r²SCAN on r²SCAN+rVV10 geometries predicts that a C atom (in C2F4; bonded to 2 F and C, and to Si of the surface) of reacted C2F4 (turned into C2HF4O (with OH from the slab, on Si)) on α-cristobalite SiO2(101) with 4.9 single silanols per nm² (coverage 0.61 per nm²) (remark: other products may be lower) has a Bader charge of C (ground state) of 0.60 e, a Bader charge of C (with the core hole, counting its charge) of 0.05 e and an adsorbate's gain of Bader electrons with the core hole (which overstates the charge transfer) of 0.29.